[r2SCAN+rVV10] NHS2O4F2 (space group P21): linear pressure coefficient of Eg = 55.7 meV/GPa, calculated bandgap volume deformation potential αV = -0.78 eV, calculated direct-gap volume deformation potential aV = -0.74 eV, bulk modulus = 14.0 GPa